First-principles data

compound  space group  method  result
Ti8Co3Ag  P4/mmm  DFT-PBEsol  magnetic moment 0.06 μB/atom
Ga$_{3}$PAs$_{2}$  C2/c  BEEF-vdW  ΔH$_{f}$ 0.01 eV per atom
TiV$_{3}$Sn$_{2}$Ge$_{2}$  P3m1  PET-OMat-S (machine-learned potential)  bulk modulus K 108 GPa
Pt$_{2}$PdNi$_{3}$  P3m1  DFT-HSE06  magnetic moment 0.70 μB/atom